Q: What does r2SCAN+rVV10 give for monoclinic lithium metaborate?
A: The bulk modulus B0 is 63 GPa.

Q: What does r2SCAN give for HgMn (space group P4/mmm)?
A: The bulk modulus B0 is 79 GPa.